Within LC-ωPBE-D3(BJ)/SMD//B3LYP-D4, the aqueous cleavage of the Si-N bond of Si(NH2)2(OH)-NHSiH3 (a cluster model of silicon nitride) by OH⁻ (6 further explicit waters, etchant at 1 mol/L, associative path) (remark: this method missed its lab check; the change with temperature is unreliable; ωB97M-V's Si-N barriers are far below those from measured etch rates) is found to have a log10 of the Eyring rate per bond in s⁻¹ (80 °C, 1 mol/L of etchant) of 3.4. water attack on cluster-modeled InN (InCl2(H2O)-NHIn(OH)2(H2O)) with In-N bond rupture in aqueous solution (3 further explicit waters, in pure water, hydrolysis) was studied in PBE0-D3(BJ)/SMD//B3LYP-D4 (remark: this method missed its lab check; the change with temperature is unreliable; the metal has fewer neighbors than in many solids, so may react far more easily than its film; the metal may hold too few waters; ωB97M-V's barriers on metals are below measured ones; forms with a further bridge, which can be much lower, were left out), where its log10 of the Eyring rate per bond in s⁻¹ (80 °C, in pure water) equals 3.3 and its log10 of the Eyring rate per bond in s⁻¹ (160 °C, in pure water) equals 4.5.